DFT results

amorphous HfO2 with 6.7 OH per nm², reaction O-H* + Ru(tmm)(CO)3 → O-Ru(CO)3(tmm·H)* (Ru(tmm)(CO)3 = tricarbonyl(trimethylenemethane)ruthenium) at a full inhibitor layer of (dimethylamino)trimethylsilane (bound by SiMe3(NMe2) + H* → SiC3H9* + C2H7N; 2.5 per nm²), less one molecule per cell,, 1.19 nm² cell, gas at 10 Pa
functional: transition-state theory on rev-vdW-DF2//r2SCAN+rVV10
remark: not checked against measurements; one patch of a glass that a learned potential made; with estimated vibrations
log10 of the rate constant from the adsorbed state in s⁻¹ at 250 °C: -6.2